Q: What does LDA give for Cs2CoF6 [Fm-3m]?
A: The net magnetic moment μ is 0.52 μB/atom.

Q: What does HSE06 give for RhCo7 [P-6m2]?
A: The net magnetic moment μ is 1.80 μB/atom.

Q: What does LDA+U give for H4MnO2Cl2 [C2/m] (-3% uniaxial strain along [001]) (remark: not the ground state)?
A: The net magnetic moment μ is 0.56 μB/atom.

Task: estimate the r²SCAN result for CaYCo [Cmcm] (FM state).
Answer: net magnetic moment μ 0.22 μB/atom

Task: estimate the r2SCAN+D3(BJ) result for VSn2S6 [C2/m].
Answer: net magnetic moment μ 0.11 μB/atom

Q: What does LDA give for ReCl6 [P-31m] (+2% biaxial strain in the (0001) plane, other dimensions held)?
A: The net magnetic moment μ is 0.05 μB/atom.

Task: estimate the PBEsol result for Cu2CrGeSe4 [I-42m] (in the unit cell of Cu2CrSiSe4).
Answer: net magnetic moment μ 0.49 μB/atom

Task: estimate the r2SCAN+rVV10 result for C12H11Cl3CoN6 [P-1] (1 GPa).
Answer: net magnetic moment μ 0.09 μB/atom

Task: estimate the HSE06 result for CoPt6Ni [P4/mmm].
Answer: net magnetic moment μ 0.52 μB/atom

Task: estimate the HSE12s result for Fe3Co2Ni [C2/m] (9 GPa).
Answer: net magnetic moment μ 2.30 μB/atom

Q: What does WC give for MnAl [P4/mmm] (+3% uniaxial strain along [110])?
A: The net magnetic moment μ is 1.11 μB/atom.

Q: What does HSE06 give for Fe3GaN [Cmcm] ((001)-plane biaxial strain: +1.5%)?
A: The net magnetic moment μ is 1.92 μB/atom.

Q: What does r²SCAN give for Mn4FePtNi4 [P4mm] (+1.6% equibiaxial strain in (001), other strain components zero)?
A: The net magnetic moment μ is 2.19 μB/atom.

Q: What does HSE06 give for CsGdO2 [P63/mmc] ((0001)-plane biaxial strain: +1.5%)?
A: The net magnetic moment μ is 1.75 μB/atom.

Q: What does rMS-RPBEl give for Mg2Sc3MnS8 [R-3m] (3 GPa)?
A: The net magnetic moment μ is 0.29 μB/atom.

Q: What does HSE06 give for NbCr2MnO8 [Cm]?
A: The net magnetic moment μ is 0.67 μB/atom.

Q: What does PBEsol give for Zr8V3CrIr4 [Pm-3m]?
A: The net magnetic moment μ is 0.35 μB/atom.

Task: estimate the r2SCAN+rVV10 result for ZrTi4Co [P4/mmm].
Answer: net magnetic moment μ 0.07 μB/atom

Task: estimate the PBEsol result for zircon gadolinium vanadate ((100)-plane biaxial strain: +0.75%).
Answer: net magnetic moment μ 1.17 μB/atom

Task: estimate the PBEsol result for MnFePtNi9 [P4mm] (-3.6% equibiaxial strain in (001), other strain components zero).
Answer: net magnetic moment μ 0.86 μB/atom

Q: What does PBEsol+SOC give for V2SnO6 [P-31m] (FM state)?
A: The net magnetic moment μ is 0.21 μB/atom.

Q: What does HLE17 give for γ-nickel orthosilicate?
A: The net magnetic moment μ is 0.57 μB/atom.

Task: estimate the r2SCAN+rVV10 result for Mn2Cd5Ga [Pbam].
Answer: net magnetic moment μ 0.94 μB/atom

Q: What does sX-LDA give for Cu2MnCl4 [I-4]?
A: The net magnetic moment μ is 0.71 μB/atom.

Q: What does HSE06 give for Fe14AlSn [Cmmm] ((010)-plane biaxial strain: +1%)?
A: The net magnetic moment μ is 2.36 μB/atom.

Task: estimate the PBEsol result for SrPtNi4 [P-6m2].
Answer: net magnetic moment μ 0.24 μB/atom

Task: estimate the revTPSS result for PbSb2O6-type nickel antimonate.
Answer: net magnetic moment μ 0.22 μB/atom

Task: estimate the PBEsol result for Fe5PtNi6 [Cmmm].
Answer: net magnetic moment μ 1.45 μB/atom

Task: estimate the r²SCAN result for TiRhCoIn [I-4m2].
Answer: net magnetic moment μ 0.00 μB/atom

Q: What does N12 give for HgFeRh4Al2 [P4/mmm]?
A: The net magnetic moment μ is 0.54 μB/atom.

Q: What does HSE06 give for SrMn2F6 [P-31m]?
A: The net magnetic moment μ is 1.11 μB/atom.

Task: estimate the PBEsol+SOC result for Ni9AuSn2 [P4/mmm].
Answer: net magnetic moment μ 0.14 μB/atom